Formula; Space group; Case; lab value; Method; Result
Ge1 I2 La1 Y1; R3m, rhombohedral; 2D sheet, 1 layer; -; r2SCAN+rVV10; calculated E_g^dir 0.686 eV
α-Ga (010) surface; -; 7.6 Å film; Ga (Cmce): mean surface energy 0.77 J/m² (293 K); PBEsol; γ_surf 0.9 J/m²
antifluorite Li2Se; Fm-3m; (110) surface, 8.5 Å film; -; PBE; EA 2.1 eV
Al9 Nb1 Ta1 Ti1; Fmm2, orthorhombic; Al-site Cd (Cd(Al)) (next to 8 Al, 1 Nb, 1 Ta and 2 Ti), 1 in 27; -; PBE; substitution energy 1.3 eV